First-principles data

formula & space group & theory & a-axis lattice constant [Å] \\
\hline
Mg2C & Fm-3m & DFT-r2SCAN & 5.415 \\